DFT results

Task: estimate the PBEsol result for AsTe (Fm-3m) (+1% biaxial strain in the (111) plane) (remark: doubtful).
Answer: density of states within about 0.2 eV of the Fermi energy 0.538 states/eV per atom and mean Fermi velocity ⟨vF⟩ 14.71 10⁵ m/s